Simulation summary

Q: What does SCAN+rVV10 give for a neutral F vacancy in Bi1 F1 S1 in P63mc (supercell size: 24 atoms) (remark: doubtful)?
A: The net spin magnetisation per cell is 0.111 μ_B and the maximum spin magnetic moment on a single atom is 0.023 μ_B.

Q: What does DFT-LDA give for Se3 Te1 W2 in Pmm2?
A: The calculated widest DOS gap near the Fermi level EF is 0.886 eV and the calculated HOMO-LUMO energy gap ΔEHL is 0.886 eV.

Q: What does BEEF-vdW give for Y substituting for Ba (13-fold site) in intermetallic Ba2LaRh in P4/nmm (1 out of 16) (remark: doubtful: the moment doesn't fit the electron count, so bands are partly filled on this k-mesh)?
A: The net spin magnetisation per cell is 0.647 μ_B and the maximum spin magnetic moment on a single atom is 0.035 μ_B.

Task: estimate the HSE06 hybrid DFT result for Ga substituting for Zn in CdHg2ZnS4 (cadmium mercury zinc sulfide) in I-42m (1 out of 4) (remark: doubtful: it includes the strain energy of another functional's geometry).
Answer: energy of substitution 0.9 eV

Q: What does r2SCAN meta-GGA give for the (100) surface of RbNaS (rubidium sodium sulfide) in P4/nmm (9.3-Å-thick slab)?
A: The surface energy σ is 0.4 J m⁻².

Q: What does DFT-LDA give for the (311) surface of PtIn2 in Fm-3m (7.7 Å film)?
A: The mean density of states in a window of roughly ±0.2 eV centred on EF is 0.511 states/eV per atom.

Task: estimate the r2SCAN meta-GGA result for Y3PdAg2 in P4/mmm.
Answer: enthalpy of formation -0.5 eV/atom

Q: What does GGA-PBEsol give for Br1 Cl4 Cs4 I3 Pb2 in Amm2?
A: The V/N is 42 A^3/atom.

Q: What does HSE06 hybrid DFT give for the (10-10) surface of intermetallic Y3CuAl5 in P-62m (6.0-Å-thick slab)?
A: The electron work function is 3.4 eV.

Q: What does PET-OMat-S (machine-learned potential) give for Rb2CaSn2Se4 (rubidium calcium tin selenide) in C2/m (remark: without LO-TO splitting)?
A: The maximum zone-center phonon frequency (no LO-TO splitting) is 205 cm-1.

Task: estimate the GGA-PBEsol result for Cu substituting for Te (4-fold site) in digallium pentatelluride in I4/m (1 out of 20) (remark: doubtful).
Answer: net spin magnetisation per cell 0.097 μ_B and maximum spin magnetic moment on a single atom 0.020 μ_B

Task: estimate the DFT-LDA result for the (10-10) surface of SrCa2Te3 (strontium calcium telluride) in P-3m1 (11.8-Å-thick slab).
Answer: valence band maximum below the vacuum level 3.6 eV